DFT results

- cobalt-containing Σ = 7 (321)[-111] symmetrical tilt boundary in body-centred cubic W, solute in place of W, solute density per area 2.66 nm⁻²: r2SCAN minimum Co-W distance 2.46 Å, Bader charge on the cobalt solute -0.45 e, segregation-induced normal expansion of the grain boundary, relative to the undecorated boundary -0.18 Å